* Pb3SnCd2Be2As8 (C2): DFT (r2SCAN) heat of formation -0.11 eV atom⁻¹
* GeSiCSn(010) slab (Pmm2), film thickness 5.6 Å: HSE12s work function φ 4.68 eV
* Cu2Sc2Si3 (P21/m), neutral Cu-on-Sc antisite defect (12-fold site), supercell size: 28 atoms, reference: pure elements: r2SCAN+D3(BJ) formation energy 3.22 eV
* La438 (La4Ni3O8) (Fmmm), P at the O position (site 1 of 3), 1 of 16 replaced: DFT-PBEsol (remark: doubtful: the cells may be in different spin or electronic states, so their differences needn't come from the stated change) net spin magnetisation per cell 1.607 μ_B
* HgNa2K2As2(11-20) slab (R-3m), film thickness 10.6 Å: MS0 conduction band minimum below the vacuum level 2.27 eV
* PdTiSi(010) slab (Pnma), film thickness 7.5 Å: DFT-PBEsol specific surface energy 2.49 J m-2
* Al3Fe4B2 (P4/mmm), Co at the Fe position (14-fold site), 1 of 16 replaced: BEEF-vdW DOS within ~0.4 eV of EF 0.460 states/eV per atom
* K2BC3N3 (Fdd2), S at the N position (4-fold site), 1 of 12 replaced: DFT (r2SCAN) net spin magnetisation per cell 1 μ_B, maximum spin magnetic moment on a single atom 0.321 μ_B
* RuFeSr2O6 (Fm-3m): HISS incompressibility 192 GPa
* NbPt6Ni2 (C2/m), (100) surface, 16.5 Å film: HSE12s work function φ 5.07 eV
* InAgZr2 (P4/mmm): PET-MAD-S 1.6 (machine-learned potential) (remark: without LO-TO splitting) highest optical phonon frequency at Γ 176 cm-1
* ZnSnPBi (Cc): DFT (r2SCAN) atomic volume 27.8 Å³ per atom